First-principles data

An O atom (bonded to 5 Zn; to 4 Zn without the defect; 2.77 Å from the defect) at interstitial H (charge -1; as H on metal; nearest metals Zn at 1.6 Å, Zn at 2.0 Å, Zn at 2.5 Å, Zn at 2.7 Å and Zn at 3.1 Å) in a-InGaZnO (In:Ga:Zn = 1:1:4) was studied in HSE06 on r²SCAN geometries (remark: such values missed their lab check; a learned potential made the glass; usually not the lowest form at this charge), where its ¹⁷O quadrupolar coupling constant C_Q equals 3.62 MHz.

As in place of one Al atom in the top plane of the Al/Rh-terminated RhAl(110) surface was studied in BEEF-vdW on rescaled rev-vdW-DF2 geometries (remark: the same calculation in rev-vdW-DF2 missed its lab check on pure metals), where its energy change on replacing one aluminum atom with arsenic drawn from gaseous AsH3 less 3/2 H2, the removed atom going to solid aluminum equals -0.24 eV and its segregation energy relative to the equivalent site 4.3 Å below the surface (negative if this site is favored) equals -2.17 eV.

The Li_{Ga}–O_{N} complex in wurtzite GaN (in its lowest form at each charge) was studied in DD-r²SCAN (remark: not checked against measurements), where its min eig(P_ij), elastic dipole tensor, q = -1, E_F − E_VBM = 0 (positive for expansion) equals -0.5 eV, its intermediate principal value of the elastic dipole tensor (positive = expansive) for charge state -1, Fermi level at the VBM equals 0.2 eV and its elastic dipole tensor, max. principal value (q = -1, E_F at VBM, > 0 for expansion) equals 1.3 eV.

Within RPBE//rev-vdW-DF2, CH2NC on Ir(111) (remark: the same calculation in rev-vdW-DF2 missed its lab check) is found to have a reaction energy to form it from the gases CH4, NH3 and H2 of 3.55 eV.

The reaction O-AlMeCl* + H2O → O-AlCl(OH)* + CH4 (co-reactant's ligand exchange; following O-H* + AlMe2Cl → O-AlMeCl* + CH4; the grafted Al is bonded to one O and one OH of the surface) on amorphous InGaZnO4 surface bearing 6.9 OH groups per nm² (1.16 nm² cell) was studied in transition-state theory on rev-vdW-DF2//r²SCAN+rVV10 (remark: r2SCAN+rVV10 missed its lab check on barriers; a higher saddle may lie on the way; one patch of a glass that a learned potential made; other bonds change too; the barrier may be largely the molecule's release from another site), where its lg(r/s⁻¹) per free surface site, gas → TS, 1 Torr, 100 °C equals -3.4, its lg(r/s⁻¹) per free surface site, gas → TS, 1 Torr, 200 °C equals -2.3, its lg(r/s⁻¹) per free surface site, gas → TS, 1 Torr, 300 °C equals -1.5, its lg(r/s⁻¹) per free surface site, gas → TS, 1 Torr, 400 °C equals -0.9, its log10 of the rate coefficient in s⁻¹ for crossing the barrier out of the adsorbed state at 100 °C equals -2.2 and its log10 of the rate coefficient in s⁻¹ for crossing the barrier out of the adsorbed state at 200 °C equals 1.0.

Within harmonic transition-state theory on r²SCAN+rVV10//rev-vdW-DF2, the reaction SiH3OCH(CH2N(CH3)2)(CH3)* → SiH2OCH(CH2N(CH3)2)(CH3)* + H* on Ni/Si-terminated NiSi(111) (remark: the same calculation in rev-vdW-DF2 missed its lab check on barriers; the saddle has no imaginary mode on a rigid slab; it probably has a faster way to split; DFT didn't follow the whole path) is found to have a log10 of the forward rate constant in s⁻¹ at 200 °C of 3.1, a log10 of the forward rate constant in s⁻¹ at 300 °C of 4.8, a log10 of the forward rate constant in s⁻¹ at 400 °C of 6.0, a common logarithm of the rate constant of the back reaction in s⁻¹ per site, at 300 °C and unit coverages of -5.7 and a log10 of the reactive uptake coefficient per gas-surface collision at T = 300 °C of -2.5.

CNH2* dissociation into NH2* and C* on the Ru/Si-terminated (110) surface of CsCl-type RuSi was studied in harmonic transition-state theory on r²SCAN+rVV10//rev-vdW-DF2 (remark: the same calculation in rev-vdW-DF2 missed its lab check on barriers; the surface itself rearranges; a lower minimum than the products' lies just after the saddle), where its common logarithm of the rate constant of the back reaction in s⁻¹ per site, at 300 °C and unit coverages equals 3.6.

HF2⁻-mediated Mo–O bond scission in the MoO3 model cluster MoO2(OH)-OMoO2OH in water (3 further explicit waters, etchant at 1 mol/L, a path on which the metal first binds the new group) was studied in PBE0-D3(BJ)/SMD//B3LYP-D4 (remark: this method missed its lab check; includes the metal's uptake of water; the metal may hold too few waters; forms with a further bridge, which can be much lower, were left out), where its G(reactant complex) − G(separated reactants) at 25 °C equals -29.2 kJ mol⁻¹, its Gibbs energy of activation for TS1 measured from the separated reactants (Mo-F formation and H transfer, 25 °C) equals -8.1 kJ mol⁻¹, its ΔG of the first intermediate (bond unbroken, new non-aqua ligand on the metal) vs. separated reactants at 25 °C equals -26.5 kJ mol⁻¹, its ΔG‡ of TS2 (Mo–F bond making with H transfer, 25 °C) measured from the separated reactants equals -16.0 kJ mol⁻¹, its relative free energy of the bond-intact second intermediate bearing a new non-aqua ligand on the metal (25 °C, sum of isolated reactants set to zero) equals -37.6 kJ mol⁻¹ and its Gibbs free energy of the product complex relative to the separated reactants at 25 °C equals -18.7 kJ mol⁻¹.

Within r²SCAN on r²SCAN+rVV10 geometries, one HF molecule in organosilicate glass (SiCOH) with CH3/Si = 2/3 (Si27C18O45H54 model) (at one cell's bottleneck, centred 1.94 Å from the nearest atom of the undisturbed glass, closest contact H to O 2.08 Å) (remark: not checked against measurements; the glass is a bond-switching model; one of the path's saddles is unconfirmed, so the barrier may be too low; a lower path may be missing) is found to have an E_a for permeation (highest transition state on the easiest route through the glass vs. the free gas) of -0.08 eV and a diffusion barrier (highest point on the lowest-barrier path through the glass, relative to the lowest-energy site) of 0.38 eV.

Within DFT (r2SCAN), an O atom (neighbours In at 2.16 Å (which has 5 O), In at 2.17 Å (4 O), In at 2.31 Å (6 O), In at 2.48 Å (6 O); 2.54 Å from the defect) at an O vacancy (charge +1; the missing O was bonded to 3 In; nearest metals In at 2.0 Å, In at 2.0 Å, In at 2.4 Å, Ga at 3.2 Å and In at 3.5 Å) in amorphous indium-gallium oxide (1:1 In:Ga) (remark: a learned potential made the glass; this form is never the stable one in HSE06) is found to have a s contribution to the local spin moment in the PAW sphere of 0.008 electrons and a p component of the local spin magnetization in the PAW sphere of 0.048 electrons.

the aqueous reaction of water with the SiO2 model cluster SiF3-OSi(OH)2F that breaks the Si–O bond (3 further explicit waters, in pure water, associative path) was studied in ωB97M-V/SMD//B3LYP-D4 (remark: this method missed its lab check), where its ΔE_elec of the adduct intermediate Int3 vs. separated reactants equals -38.3 kJ mol⁻¹, its electronic energy of the fourth transition structure (breaking of the Si–O bond) measured from the reactants at infinite separation equals -37.1 kJ mol⁻¹ and its electronic energy of the product complex relative to the isolated reactants equals -51.7 kJ mol⁻¹.

the aqueous-phase cleavage of the SiHF-Si backbond by HF on an edge of the H-capped Si10 cage model of Si(100) (3 further explicit waters, etchant at 1 mol/L, an alternative to the lowest path found, associative path) was studied in PBE0-D3(BJ)/SMD//B3LYP-D4 (remark: this method missed its lab check), where its ΔG‡ at 25 °C (maximum rise in G from the reactants or any prior minimum) equals 88.7 kJ mol⁻¹.

Within DFT (r2SCAN), Mg-Ti co-doped wurtzite AlN with 25% Mg and 25% Ti on the cation sites (stress-free, one quasi-random Al24Mg12Ti12N48 cell, single domain) (remark: the same calculation in r2SCAN+rVV10 missed its lab check) is found to have a 33 component of the piezoelectric strain tensor d of 15.6 pm/V, a 31 component of the piezoelectric strain tensor d of -5.6 pm/V, a 15 component of the piezoelectric strain tensor d of -1.9 pm/V and a thin-film piezoelectric coefficient d33,f along c, substrate-clamped of 9.24 pm/V.

Within PBE0-D3(BJ)//ωB97X-D3(BJ), the gas-phase dissociative electron attachment e⁻ + CoCp(CO) → Co(CO) + Cp⁻ (remark: not checked against measurements) is found to have a thermodynamic threshold energy at 0 K of 2.11 eV.

Within a collision-limit estimate on CCSD(T)//PBE0-D3(BJ), the gas-phase reaction SnH3(SiH3) → SnH2(SiH3) + H (remark: not checked against measurements) is found to have an upper bound on log10(k∞/s⁻¹) at 200 °C of -17.2, an upper bound on log10(k∞/s⁻¹) at 300 °C of -11.2 and an upper bound on log10(k∞/s⁻¹) at 400 °C of -6.9.

Within PBEsol on rescaled r²SCAN geometries, hydrogen trapped by the zirconium vacancy in ZrB2 (space group P6/mmm) (remark: not checked against measurements) is found to have a base-10 logarithm of the number of vacancies per host atom needed to bind half of the hydrogen atoms at 100 °C of -17.9, a base-10 logarithm of the number of vacancies per host atom needed to bind half of the hydrogen atoms at 400 °C of -10.4 and a base-10 logarithm of the number of vacancies per host atom needed to bind half of the hydrogen atoms at 800 °C of -6.9.